Simulation summary

r²SCAN+rVV10 run on intermetallic Zr₃CoNi₂Al₃ (10-10) [P-62m], 11.7 Å thick layer finished: E_surf = 2.45 J/m^2
MACE-MPA-0 (machine-learned potential) run on AuRhO₂ (gold rhodium oxide) [P6₃/mmc], (10-10) surface, 5.3 Å thick layer finished: E_surf = 0.79 J/m^2
PBEsol run on In₂Ga₃AsSb₄ (11-20) [R3m], 4.4 Å thick layer finished: E_surf = 0.42 J/m^2
SevenNet-l3i5 (machine-learned potential) run on intermetallic La₃Pt₂CuIn₃ (10-10) [P-62m], 6.7 Å thick layer finished: E_surf = 0.77 J/m^2
LDA run on intermetallic Ti₃ZnAl (001) [Cmcm], 7.8 Å thick layer (remark: doubtful: it includes the strain energy of another functional's geometry) finished: E_surf = 2.05 J/m^2
EAM (force field) run on intermetallic Fe₂CoNi₃ (010) [Cmmm], 10.4 Å thick layer finished: E_surf = 1.78 J/m^2
Stillinger-Weber (force field) run on Cd₂HgTe₃ (cadmium mercury telluride) [Pmn2₁], (100) surface, 9.2 Å thick layer finished: E_surf = 0.53 J/m^2
PBEsol run on CaZnAl [Imm2], (100) surface, 6.8 Å film finished: E_surf = 1.09 J/m^2
r²SCAN+SOC run on BaCu2Ga5 [Immm], (010) surface, 10.6 Å film (remark: doubtful: it includes the strain energy of another functional's geometry) finished: E_surf = 0.92 J/m^2
r2SCAN run on intermetallic Sr₂ZnGa₂ (010) [C2/m], 9.4 Å thick layer finished: E_surf = 0.79 J/m^2
HSE06 run on SnTe₅ (tin telluride) [P2/m], (100) surface, 16.4 Å thick layer (remark: doubtful: it includes the strain energy of another functional's geometry) finished: E_surf = 0.27 J/m^2
MACE-MPA-0 (machine-learned potential) run on intermetallic RuNi₄Al₅ (110) [P4/mmm], 8.3 Å thick layer finished: E_surf = 1.68 J/m^2
MACE-MPA-0 (machine-learned potential) run on Cu₂NiAsS₄ (100) [I-42m], 13.0 Å thick layer finished: E_surf = 0.43 J/m^2
EAM (force field) run on intermetallic ZrPd₃ (100) [I4/mmm], 4.0 Å thick layer finished: E_surf = 1.74 J/m^2
PBEsol run on WRu5 [P-62m], (10-10) surface, 12.2 Å film finished: E_surf = 3.63 J/m^2
r²SCAN+D3(BJ)-ATM run on Ti4GaC2S [P-6m2], (11-20) surface, 7.8 Å film finished: E_surf = 2.64 J/m^2
PBEsol run on Hf₂PtNiSi₂ (hafnium platinum nickel silicide) [R3m], (11-20) surface, 6.3 Å thick layer finished: E_surf = 2.35 J/m^2
r2SCAN run on intermetallic IrNi (100) [I4₁/amd], 7.3 Å thick layer finished: E_surf = 2.85 J/m^2
r2SCAN run on YCuSi (yttrium copper silicide) [P6₃/mmc], (11-20) surface, 4.1 Å thick layer finished: E_surf = 1.58 J/m^2
LDA run on PdS [P42/mmc], (101) surface, 12.1 Å film (remark: doubtful: it includes the strain energy of another functional's geometry) finished: E_surf = 0.83 J/m^2
vdW-DF-cx run on BaPdO3 [P63mc], (11-20) surface, 11.3 Å film (remark: doubtful: it includes the strain energy of another functional's geometry) finished: E_surf = 0.90 J/m^2
MACE-MPA-0 (machine-learned potential) run on NpNi₂Ge₂ (neptunium nickel germanide) [I4/mmm], (100) surface, 4.0 Å thick layer (remark: not the ground state) finished: E_surf = 1.33 J/m^2
r2SCAN run on SrAg₂SeTe (11-20) [P3m1], 4.5 Å thick layer finished: E_surf = 0.38 J/m^2
LDA run on Cu3Au-type Ni₃In (311), 6.7 Å thick layer (remark: doubtful: it includes the strain energy of another functional's geometry) finished: E_surf = 2.27 J/m^2